With transition-state theory on optB88-vdW//r²SCAN+rVV10, we obtain for the reaction Ru(cymene)(chd·H)* + H2 → Ru(chd·H)(H2)* + cymene (with further changes of bonds) on methylated amorphous SiO2 (a model of SiOCH), with 2.8 Si-CH3 and 1.4 OH per nm², carrying the product of O-H* + Ru(cymene)(chd) → O-Ru(cymene)(chd·H)* (1.45 nm² cell, gas at 10 Pa) (remark: not checked against measurements; a lower path may exist; one patch of a glass that a learned potential made; the slab may have a lower form; with estimated vibrations) a log10 of the rate constant from the adsorbed state in s⁻¹ at 250 °C of -1.0.